Calculated properties

| crystal | system | method | remark | quadrupole coupling C_Q of ¹⁷O [MHz] |
|---|---|---|---|---|
| amorphous InGaZnO4 with a low mass density of 4.75 g cm⁻³ | O atom (bonded to 1 In and 3 Ga; to 1 In and 2 Ga without the defect; 2.75 Å from the defect) at an O vacancy holding two H (charge 0; as two H on metals; the missing O was bonded to 2 In, 1 Ga and 1 Zn; nearest metals Zn at 2.0 Å, Ga at 2.4 Å, In at 2.5 Å, In at 2.5 Å and Ga at 3.3 Å) | HSE06 on r2SCAN geometries | such values missed their lab check; a learned potential made the glass | 3.13 |